When Ba4C2N4Br2ICl (space group P1) is calculated with hybrid DFT (HSE06), the energy of mixing from Ba2CN2BrI and Ba2CN2BrCl in the Cm structure is 5.668 meV/atom.